r²SCAN+rVV10 predicts that a surface O atom (bonded to H and 3 La; 0.5 Å above the adsorbate-free surface's top heavy atom) beside reacted H2S (split into SH (on La) and H (on O)) on bare hexagonal La2O3(0001) (coverage 0.83 per nm²) (remark: other products may be lower) has a bond length O-H of 0.96 Å, a shortest bond length O-La of 2.58 Å and a longest bond length O-La of 2.60 Å. PBEsol on r²SCAN geometries predicts that Mn diffusing by the vacancy mechanism in Mo<sub>3</sub>Al (Pm-3n) (occupying the Mo lattice site, associated with a missing Mo atom) (remark: the same calculation in r2SCAN missed its lab check; an upper bound) has an activation energy of diffusion at a fixed vacancy concentration of 2.99 eV. r²SCAN+rVV10//rev-vdW-DF2 predicts that SiH<sub>3</sub>SiHSiH<sub>3</sub> on CH<sub>3</sub>-covered C54 TiSi<sub>2</sub>(111) (Si-terminated, initially 10.3 CH<sub>3</sub>/nm²) (supercell area of 1.36 nm²) (remark: the same calculation in rev-vdW-DF2 missed its lab check on clean surfaces; the surface itself rearranges; the layer has a lower arrangement that the search missed; may include a further rebuilding of the surface) has a formation energy (against SiH4(g) and H2(g)) of 1.09 eV. RPBE gives a stepped W(110) surface with a single Sb adatom at a close-packed step an energy at the step's foot relative to the terrace of -0.233 eV. r²SCAN on HSE06 geometries predicts that the Fe<sub>Hf</sub> defect in hafnon (HfSiO<sub>4</sub>) (charge -1, spin 5/2, about D2d symmetry, nucleus: O with 1 Si at 1.62 Å, 1 Fe at 2.07 Å and 1 Hf at 2.23 Å, 2.07 Å from the atom with the most spin, mean of 4 alike) has a net spin on the atom (in its Voronoi cell) of 0.089 electrons. harmonic transition-state theory on RPBE//rev-vdW-DF2 gives the reaction Ru(dmpd)2* → Ru(dmpd)* + dmpd* on Ru(0001) precovered with 5.0 H per nm² (1.59 nm² cell, dmpd: 2,4-dimethylpentadienyl) (remark: the barrier may be far too high, as the path may not begin at the reactant's lowest pose; the search may have missed a lower arrangement of the layer; DFT didn't follow the whole path; the saddle is mainly another motion than the bond's breaking; may be too fast, as any rise to the separated fragments isn't counted; the reactant is unbound in this method, so this means little) a log10 of the forward rate constant in s⁻¹ (200 °C) of 1.3, a log10 of the forward rate constant in s⁻¹ (300 °C) of 3.3 and a log10 of the forward rate constant in s⁻¹ (400 °C) of 4.7. DFT-HSE06 predicts that the V<sub>Al</sub>–Hf<sub>Al</sub> pair in wurtzite AlN (P6<sub>3</sub>mc) (charge +1, spin 3/2, about Cs symmetry, nucleus: Al with 4 N at 1.87 to 1.88 Å, 1.87 Å from the atom with the most spin, mean of 2 alike) (remark: the ground state is unsure) has a quadrupole coupling eQVzz/h of ²⁷Al of -2.44 MHz, a field-gradient asymmetry η of 0.87, a net spin on the atom (in its Voronoi cell) of 0.000 electrons, a net s spin on the atom (in its PAW sphere) of -0.003 electrons, a net p spin on the atom (in its PAW sphere) of -0.005 electrons and a net d spin on the atom (in its PAW sphere) of 0.004 electrons. rev-vdW-DF2 predicts that gaseous Ti(C3H9SSi)2(C5H5)2 (C3H9SSi has SMILES C[Si](C)(C)[S-]) (from the crystalline phase in P21/c with Z<sub>prim</sub> = 8) has a dipole moment of 2.35 D, a mean Ti-S bond length of 2.416 Å and a mean Ti-C bond length of 2.407 Å. DFT-r2SCAN predicts that the P<sub>Si</sub>–C<sub>Si</sub> pair in zincblende SiC (3C polytype, charge +1, Cs symmetry, atom: the defect's C, with 4 C as neighbours) has a single-atom (Einstein) wavenumber (stiffest axis, with all other atoms held) of 703 cm-1, a single-atom (Einstein) wavenumber (middle axis, with all other atoms held) of 693 cm-1 and a single-atom (Einstein) wavenumber (softest axis, with all other atoms held) of 653 cm-1. RPBE gives Ag (Fm-3m) (sheared along [-1-12] on (111), cell otherwise free to relax) (remark: the same calculation in r2SCAN missed its lab check; in r2SCAN an instability sets in before the peak) an ideal shear strength (first peak of the true stress) of 3.73 GPa. DFT-r2SCAN gives He at a vacancy trap on the Si sublattice of RuSi (Pm-3m) (8 Ru and 6 Si around the helium atom) (remark: not checked against measurements) a binding energy of interstitial He to the vacancy (positive if they attract, without zero-point energy) of 4.53 eV and a binding energy of interstitial He to the vacancy (positive if they attract, with zero-point energy) of 4.56 eV. RPBE//r²SCAN+rVV10 predicts that a neutral Al atom on Si's site in H-terminated 3C-SiC(001)-(2×1) (1.52 nm² supercell) (remark: r2SCAN+rVV10 missed its lab check; a carrier lies partly on the slab's underside; its electronic state is in doubt) has a segregation energy from the ninth atomic layer to the third atomic layer (under a dimer row) (negative if favourable) of -0.03 eV.